Computed values

r²SCAN run on ThRu2P2 (Pnma) finished: cell volume per atom = 16.4 Å3/atom
r2SCAN+rVV10 run on BaLaYSnOS (P4/nmm) finished: cell volume per atom = 26.9 Å3/atom
r2SCAN+rVV10 run on Ba2SnTe4 (P2_1) finished: cell volume per atom = 39.9 Å3/atom
r²SCAN run on Hf2Ni2InSb (I-42d) finished: cell volume per atom = 18.7 Å3/atom
r2SCAN+U run on Lu2MgNiO6 (P2_1/c) finished: cell volume per atom = 10.3 Å3/atom
rev-vdW-DF2 run on Sn28O41Se (P1) finished: cell volume per atom = 17.7 Å3/atom
r²SCAN run on Ti2CBi (R-3m) finished: cell volume per atom = 16.1 Å3/atom
r²SCAN run on Ba2Pb2ZnO7 (P-42_1m) finished: cell volume per atom = 18.8 Å3/atom
r²SCAN run on Ga3BN4 (P1) finished: cell volume per atom = 10.4 Å3/atom
r²SCAN run on Ti2Pd4Zn (I4/mmm) finished: cell volume per atom = 15.0 Å3/atom
r²SCAN run on HfZrPd2Au4 (P2/c) finished: cell volume per atom = 17.4 Å3/atom
r2SCAN+rVV10 run on Be2AlSbTe2 (P6_3mc) finished: cell volume per atom = 24.7 Å3/atom